Q: What does r2SCAN+U, harmonic give for cadmium manganese oxide (Cd₃MnO₄) (space group Cmmm)?
A: The mean phonon wavenumber at the r²SCAN+U level is 232 cm^-1, the E_ZPE (r²SCAN+U) is 43.1 meV per atom, the maximum phonon frequency (r2SCAN+U) is 502 cm^-1, the one-dimensional root-mean-square displacement of oxygen at 0 K from r2SCAN+U is 0.0611 Å, the r2SCAN+U mean force constant of O is 105 N/m and the one-dimensional root-mean-square displacement of oxygen at 298 K from r2SCAN+U is 0.097 Å.